RPBE-D3//r2SCAN+rVV10 predicts that atomic fluorine adsorbed on the GaN(10-10) surface with one OH on each topmost Ga atom and one H on each topmost N atom (θ = 1.01 nm⁻²) (remark: not checked against measurements; a bond of the surface opens) has an adsorption energy E_ads (negative = exothermic) of -1.67 eV and an adsorption energy referenced to half a gas-phase F2 molecule of -0.69 eV.
rev-vdW-DF2//r2SCAN+rVV10 gives AlMe2Cl adsorbed on hydroxylated α-Al2O3(0001), with 5.1 terminal OH and 5.1 bridging OH per nm² (associative (non-dissociative) adsorption at 0.73 nm⁻²) (remark: not checked against measurements; counts from the monomer, though the vapour can be largely dimers) an adsorption energy E_ads (negative = exothermic) of -1.64 eV.
RPBE-D3//r2SCAN+rVV10 gives HfCl4 adsorbed on α-cristobalite SiO2(101) with 4.9 Cl per nm² (associative (non-dissociative) adsorption at 0.61 nm⁻²) (remark: not checked against measurements) an adsorption energy E_ads (negative = exothermic) of -0.25 eV.
rev-vdW-DF2//r2SCAN+rVV10 gives OH adsorbed on β-Si3N4(0001) with 6.0 OH and 6.0 NH per nm² (associative (non-dissociative) adsorption at 0.67 nm⁻²) (remark: not checked against measurements; a self-trapped state could be lower; the gap nearly closes, so it's sensitive to the cell and method; the surface is metastable, as it has a lower form; at best metastable, as a reacted form is lower in r2SCAN+rVV10) an adsorption energy E_ads (negative = exothermic) of -1.46 eV.
HSE06-D3//r2SCAN+rVV10 predicts that aniline adsorbed on Si(100)-(2×1), with one Cl on each dimer atom (coverage 0.85 per nm², intact) (remark: not checked against measurements) has an adsorption energy E_ads (negative = exothermic) of -0.41 eV.
rev-vdW-DF2//r2SCAN+rVV10 predicts that HNMe2 adsorbed on fluorinated rutile TiO2(110), with 5.2 terminal F and 5.2 bridging F per nm² (associative (non-dissociative) adsorption at 0.87 nm⁻²) (remark: not checked against measurements; depends on the slab's thickness; the surface is metastable, as it has a lower form) has an adsorption energy E_ads (negative = exothermic) of -0.76 eV.
CCSD(T)-corrected RPA+rSE//r2SCAN+rVV10 predicts that AlCl3 adsorbed on H-terminated 4H-SiC(0001), with one H on each top Si atom (associative (non-dissociative) adsorption at 1.02 nm⁻²) (remark: not checked against measurements; counts from the monomer, though the vapour can be largely dimers) has an adsorption energy E_ads (negative = exothermic) of -0.39 eV.
r2SCAN+rVV10//rev-vdW-DF2 gives SiBr2Cl2(ads) on HfSi(210) (Si-term., b < c < a) (remark: the same calculation in rev-vdW-DF2 missed its lab check) an E_ads (negative if bound) of -0.84 eV and a formation energy with HCl(g), SiH4(g), HBr(g) and H2(g) as reference species of -4.06 eV.
rev-vdW-DF2 predicts that butanal adsorbed on Ru(0001), with a quarter layer of O in hcp hollows (2×2) (associative (non-dissociative) adsorption at 0.99 nm⁻²) (remark: not checked against measurements) has an adsorption energy E_ads (negative = exothermic) of -1.17 eV.
optB88-vdW//rev-vdW-DF2 gives MoO2(acac)2 adsorbed on Mo(110) precovered with 4.6 H per nm² (1.75 nm² cell, acac: acetylacetonate) (remark: the same calculation in rev-vdW-DF2 missed its lab check on clean surfaces; an adsorbed state may be short-lived) an E_ads (negative if bound) of -5.79 eV and a weakening of adsorption relative to the clean surface (positive if weaker) of 0.16 eV.
r2SCAN+rVV10//rev-vdW-DF2 gives (CH3)2NNH2 on F/Ir(111) at an F precoverage of 11.6 atoms/nm² (supercell area of 1.03 nm²) (remark: the same calculation in rev-vdW-DF2 missed its lab check on clean surfaces) an E_ads (negative if bound) of -4.48 eV and a weakening of adsorption relative to the clean surface (positive if weaker) of -2.29 eV.
HSE06-D3//r2SCAN+rVV10 gives B2H6/Ge(100)-p(2×2), clean surface with buckled dimers (associative (non-dissociative) adsorption at 0.78 nm⁻²) (remark: the same calculation in r2SCAN+rVV10 missed its lab check; at best metastable, as a reacted form is lower in r2SCAN+rVV10) an adsorption energy E_ads (negative = exothermic) of -0.46 eV.
r2SCAN+rVV10 predicts that C2H6 adsorbed on bare Cu2O(111) (coverage 0.81 per nm², intact) has an adsorption energy E_ads (negative = exothermic) of -0.49 eV.
rev-vdW-DF2//r2SCAN+rVV10 predicts that XeF2 adsorbed on a free monolayer of MoS2 (coverage 0.72 per nm², intact) (remark: not checked against measurements) has an adsorption energy E_ads (negative = exothermic) of -0.23 eV.
ωB97M-V//r2SCAN+rVV10 gives HCOOH on the AlN(0001) surface with 3/4 ML NH2 and 1/4 ML NH3 on the top Al atoms (associative (non-dissociative) adsorption at 1.00 nm⁻²) (remark: not checked against measurements; the slab has an unscreened polarization field; at best metastable, as a reacted form is lower in r2SCAN+rVV10) an adsorption energy E_ads (negative = exothermic) of -0.56 eV.
RPBE-D3//r2SCAN+rVV10 predicts that octafluorocyclobutane adsorbed on bare amorphous InGaZnO4 (associative (non-dissociative) adsorption at 0.86 nm⁻²) (remark: not checked against measurements; one small patch, and a learned potential made the glass) has an adsorption energy E_ads (negative = exothermic) of -0.36 eV.
r2SCAN+rVV10//rev-vdW-DF2 predicts that Ir(Me-amd)(CO)2 adsorbed on Si-terminated IrSi(011) (axes b < a < c) (Me-amd: N,N'-dimethylacetamidinate) (remark: the same calculation in rev-vdW-DF2 missed its lab check) has an E_ads (negative if bound) of -4.15 eV and a formation energy (reference states: Ir(s), CH4(g), NH3(g), H2O(g), H2(g)) of 6.19 eV.
r2SCAN+rVV10 predicts that adsorbed SiH3Cl on clean TiN(100) (associative (non-dissociative) adsorption at 0.86 nm⁻²) (remark: this method missed its lab check; the program warned about an electronic state; at best metastable, as a reacted form is lower in r2SCAN+rVV10) has an adsorption energy E_ads (negative = exothermic) of -0.86 eV.
RPBE//rev-vdW-DF2 predicts that Co(tmeda)Cl2 adsorbed on Co/Si-terminated CoSi(100) (tmeda: tetramethylethylenediamine) (remark: the same calculation in rev-vdW-DF2 missed its lab check) has an E_ads (negative if bound) of -1.14 eV and a formation energy (reference states: Co(s), CH4(g), NH3(g), HCl(g), H2(g)) of 5.52 eV.
r2SCAN+rVV10 predicts that hexafluoroacetylacetone (enol) adsorbed on diamond(100)-(2×1), with one H on each dimer atom (associative (non-dissociative) adsorption at 0.99 nm⁻²) (remark: not checked against measurements) has an adsorption energy E_ads (negative = exothermic) of -0.56 eV.
r2SCAN+rVV10//rev-vdW-DF2 gives WO2 adsorbed on Si-terminated tetragonal WSi2(112) (remark: the same calculation in rev-vdW-DF2 missed its lab check; the surface itself rearranges) an E_ads (negative if bound) of -6.46 eV and a formation energy referenced to solid W and gas-phase H2O and H2 of -1.68 eV.
rev-vdW-DF2//r2SCAN+rVV10 gives SiMe3Cl adsorbed on bare Si0.5Ge0.5(100), with buckled dimers (p(2×2)) (associative (non-dissociative) adsorption at 0.82 nm⁻²) (remark: the same calculation in r2SCAN+rVV10 missed its lab check; one random arrangement of the alloy; at best metastable, as a reacted form is lower in r2SCAN+rVV10) an adsorption energy E_ads (negative = exothermic) of -0.59 eV.
r2SCAN+rVV10//rev-vdW-DF2 predicts that HCOOH on Cl/Rh(111) at an Cl precoverage of 6.0 atoms/nm² (supercell area of 1.01 nm²) (remark: the same calculation in rev-vdW-DF2 missed its lab check on clean surfaces; the slab's lower magnetic state isn't used) has an E_ads (negative if bound) of -0.93 eV.
rev-vdW-DF2 gives SiH2Cl2 adsorbed on Ni-terminated δ-Ni2Si(100) (axes b < a < c) precovered with 2.9 PF3 per nm² (supercell area of 1.05 nm²) (remark: this method missed its lab check on clean surfaces; the layer rearranges into a higher form than its reference, and a lower one may exist; it may split as it lands) an E_ads (negative if bound) of -1.49 eV and a weakening of adsorption relative to the clean surface (positive if weaker) of 0.36 eV.
ωB97M-V//r2SCAN+rVV10 gives NH3 adsorbed on fluorinated monoclinic HfO2(001) with 7.6 bridging F per nm² (associative (non-dissociative) adsorption at 0.95 nm⁻²) (remark: not checked against measurements; one of several forms of this termination; the surface is metastable, as it has a lower form) an adsorption energy E_ads (negative = exothermic) of -1.59 eV.
rev-vdW-DF2 predicts that CH3CH2CH3 adsorbed on Al/Ni-terminated NiAl(110) (remark: this method missed its lab check) has an E_ads (negative if bound) of -0.28 eV and a formation energy ΔE_f with respect to gaseous CH4 and H2 of 1.05 eV.
r2SCAN+rVV10 predicts that SiH3(NEt2) adsorbed on bare CoSi2(111), ending in a Si-Co-Si trilayer (associative (non-dissociative) adsorption at 0.91 nm⁻²) (remark: not checked against measurements; at best metastable, as a reacted form is lower in r2SCAN+rVV10) has an adsorption energy E_ads (negative = exothermic) of -1.08 eV.
r2SCAN+rVV10 predicts that atomic O adsorbed on hydroxylated wurtzite ZnO(0001), with 5.6 bridging OH per nm² (θ = 0.92 nm⁻²) (remark: not checked against measurements; the slab has an unscreened polarization field; a bond of the surface opens) has an adsorption energy E_ads (negative = exothermic) of -2.37 eV and an adsorption energy referenced to half a gas-phase O2 molecule of 0.47 eV.
optB88-vdW//rev-vdW-DF2 gives NH3 adsorbed on the (131) surface of C54-phase TiSi2 with mixed Si/Ti termination (lattice parameters a < b < c) (remark: the same calculation in rev-vdW-DF2 missed its lab check) an E_ads (negative if bound) of -1.47 eV.
r2SCAN+rVV10//rev-vdW-DF2 predicts that CuCl adsorbed on Al-terminated θ-CuAl2(001) precovered with 2.7 Al per nm² (supercell area of 1.46 nm²) (remark: the same calculation in rev-vdW-DF2 missed its lab check on clean surfaces; the surface itself rearranges; an adsorbed state may be short-lived) has an E_ads (negative if bound) of -4.43 eV.
RPBE gives adsorption structure of CH2 on unterminated cubic TaN(100), distorted (associative (non-dissociative) adsorption at 0.65 nm⁻²) (remark: the same calculation in r2SCAN+rVV10 missed its lab check; the thin slab distorts; the surface is metastable, as it has a lower form) an adsorption energy E_ads (negative = exothermic) of -3.76 eV.
RPBE-D3//r2SCAN+rVV10 gives CHF3 bound to hydroxylated bixbyite-phase Y2O3(111), areal density of bridging OH 3.1/nm² (associative (non-dissociative) adsorption at 0.52 nm⁻²) (remark: not checked against measurements) an adsorption energy E_ads (negative = exothermic) of -0.41 eV.